When a pair made of a substitutional C impurity at the O site and a substitutional W impurity at the In site in bixbyite In2O3 [#206] (global-minimum configuration found for each charge state) is calculated with DFT-HSE06 (remark: not checked against measurements), the lower bound over defect orientations of the formation energy change per unit tensile biaxial strain in the (001) plane, charge +3, Fermi level at VBM is -95 meV/%, the (dE_f/dε_∥)_max over orientations, (001) biaxial strain, tension positive, q = +3, E_F = E_VBM is -3 meV/%, the rate of change of the formation energy with uniaxial-stress tensile strain along [110], q = +3, Fermi energy at the valence band edge, lowest value over orientations is -56 meV/% and the formation energy change per unit tensile strain under [110] uniaxial stress, highest value over orientations, q = +3, E_F at the valence band maximum is 26 meV/%.
When C on Si's site next to Hf on Si's site in α-quartz SiO2 [P3221] (in its lowest form at each charge) is calculated with DD-r2SCAN (remark: the supercell may bias an open shell's anisotropy; not checked against measurements), the rate of change of the formation energy with equibiaxial tensile strain in (001), charge +1, Fermi level at the top of the valence band is -87 meV/%, the rate of change of the formation energy with uniaxial-stress tensile strain along [100], q = +1, Fermi energy at the valence band edge, lowest value over orientations is -47 meV/% and the formation energy change per unit tensile strain under [100] uniaxial stress, highest value over orientations, q = +1, E_F at the valence band maximum is -19 meV/%.
When a pair made of a substitutional Sb impurity at the Ge site and a Ge vacancy in rutile GeO2 (global-minimum configuration found for each charge state) is calculated with DFT-HSE06 (remark: the supercell may bias an open shell's anisotropy; not checked against measurements), the rate of change of the formation energy with equibiaxial tensile strain in (001), charge -2, Fermi level at the top of the valence band is -331 meV/%, the rate of change of the formation energy with uniaxial-stress tensile strain along [100], q = -2, Fermi energy at the valence band edge, lowest value over orientations is -102 meV/% and the formation energy change per unit tensile strain under [100] uniaxial stress, highest value over orientations, q = -2, E_F at the valence band maximum is -80 meV/%.
We ran DD-r2SCAN on a pair made of a substitutional Lu impurity at the Hf site and a substitutional Ti impurity at the Hf site in monoclinic HfO2 (global-minimum configuration found for each charge state) (remark: the supercell may bias an open shell's anisotropy; not checked against measurements) and found that its biaxial strain coefficient of the formation energy, (001) plane, tensile strain positive, charge state q = 0 is -17 meV/% and its slope of defect formation energy vs. axial tensile strain, uniaxial stress in the [100] direction, q = 0 is -20 meV/%.
When a pair made of a substitutional In impurity at the Sn site and a substitutional Sb impurity at the Sn site in rutile SnO2 (global-minimum configuration found for each charge state) is calculated with HSEsol (remark: the supercell may bias an open shell's anisotropy; not checked against measurements), the rate of change of the formation energy with equibiaxial tensile strain in (001), charge +1, Fermi level at the top of the valence band is -22 meV/% and the dE^f/dε under [100] uniaxial tension, charge state +1, E_F = E_V is -4 meV/%.
We ran DD-r2SCAN on Ga on Mg's site next to a vacancy of Mg in MgO [Fm-3m] (in its lowest form at each charge) (remark: the supercell may bias an open shell's anisotropy; not checked against measurements) and found that its lower bound over defect orientations of the formation energy change per unit tensile biaxial strain in the (001) plane, charge +1, Fermi level at VBM is -49 meV/%, its (dE_f/dε_∥)_max over orientations, (001) biaxial strain, tension positive, q = +1, E_F = E_VBM is -1 meV/%, its rate of change of the formation energy with uniaxial-stress tensile strain along [110], q = +1, Fermi energy at the valence band edge, lowest value over orientations is -29 meV/% and its formation energy change per unit tensile strain under [110] uniaxial stress, highest value over orientations, q = +1, E_F at the valence band maximum is -1 meV/%.
We ran DFT-HSE06 on a pair made of a substitutional N impurity at the O site and a substitutional Sr impurity at the Zr site in baddeleyite (ZrO2) (global-minimum configuration found for each charge state) (remark: the supercell may bias an open shell's anisotropy; not checked against measurements) and found that its rate of change of the formation energy with equibiaxial tensile strain in (001), charge +2, Fermi level at the top of the valence band is -144 meV/% and its dE^f/dε under [100] uniaxial tension, charge state +2, E_F = E_V is -64 meV/%.
We ran DD-r2SCAN on a pair made of a substitutional F impurity at the O site and a substitutional F impurity at the O site in theta-Al2O3 (global-minimum configuration found for each charge state) (remark: the supercell may bias an open shell's anisotropy; not checked against measurements) and found that its rate of change of the formation energy with equibiaxial tensile strain in (001), charge -1, Fermi level at the top of the valence band is -45 meV/% and its dE^f/dε under [100] uniaxial tension, charge state -1, E_F = E_V is -28 meV/%.
When a pair made of a substitutional B impurity at the Si site and N on the O site in Si2N2O [#36] (global-minimum configuration found for each charge state) is calculated with DFT-r2SCAN (remark: the supercell may bias an open shell's anisotropy; not checked against measurements), the rate of change of the formation energy with equibiaxial tensile strain in (001), charge -1, Fermi level at the top of the valence band is 26 meV/% and the dE^f/dε under [100] uniaxial tension, charge state -1, E_F = E_V is -6 meV/%.
When a pair made of a substitutional Zn impurity at the Ga site and the Li interstitial in beta-Ga2O3 (global-minimum configuration found for each charge state) is calculated with DFT-r2SCAN (remark: the supercell may bias an open shell's anisotropy; not checked against measurements), the rate of change of the formation energy with equibiaxial tensile strain in (001), charge +1, Fermi level at the top of the valence band is -222 meV/% and the dE^f/dε under [100] uniaxial tension, charge state +1, E_F = E_V is -126 meV/%.
When a pair made of a substitutional Na impurity at the Ca site and a F vacancy in CaF2 [#225] (global-minimum configuration found for each charge state) is calculated with DFT-HSE06 (remark: the supercell may bias an open shell's anisotropy; not checked against measurements), the lower bound over defect orientations of the formation energy change per unit tensile biaxial strain in the (001) plane, charge +1, Fermi level at VBM is -56 meV/%, the (dE_f/dε_∥)_max over orientations, (001) biaxial strain, tension positive, q = +1, E_F = E_VBM is 8 meV/%, the rate of change of the formation energy with uniaxial-stress tensile strain along [110], q = +1, Fermi energy at the valence band edge, lowest value over orientations is -19 meV/% and the formation energy change per unit tensile strain under [110] uniaxial stress, highest value over orientations, q = +1, E_F at the valence band maximum is 11 meV/%.
When a pair made of a substitutional C impurity at the O site and a substitutional Sr impurity at the Hf site in ordered Hf0.5Zr0.5O2 [#7] (ordered alloy, ground-state structure in each charge state) is calculated with DD-r2SCAN (remark: the supercell may bias an open shell's anisotropy; not checked against measurements), the rate of change of the formation energy with equibiaxial tensile strain in (001), charge -1, Fermi level at the top of the valence band is -247 meV/% and the dE^f/dε under [100] uniaxial tension, charge state -1, E_F = E_V is -82 meV/%.